DFT results

(0001) surface of β-Si3N4 bearing 6.0 NH2 and 6.0 NH per square nanometer, band of the rock of NH2 bonded to Si (mixed with the wag of NH2 bonded to Hf and Si; the higher in wavenumber of 2 such; 2 modes per cell) at the reacting site after the step N-H* + HfBr4 → N-HfBr3* + HBr, 1.5 nm² cell | r2SCAN+rVV10 (remark: not checked against measurements; the product may have lower forms) | IR band intensity per simulation cell (electric field along the surface normal): 38 km/mol
tetragonal Ta4N3 (I4/mmm), Ti on the Ta site (Ti_{Ta}), vacancy-ordered rock-salt structure, the lowest of the inequivalent sites | RPBE on r2SCAN geometries (remark: not checked against measurements) | solution energy of Ti relative to bulk Ti and bulk Ta: -1.40 eV